Simulation summary

* interfacial Ge dangling bond (Si₂Ge back-bonds) at SiO2 on unstrained Si0.75Ge0.25(001), 0.9 Å into the Si0.75Ge0.25 from interface 1, total charge 0, reaction: Ge• + HCl → Ge-Cl + H: RPBE (remark: one path at one site in one model; the released atom ends up bonded, not free; an end point may not be fully relaxed; the climb out of an intermediate well exceeds this barrier; more than one step, with one saddle converged; the path dips below its start; not checked against measurements) forward barrier 0.18 eV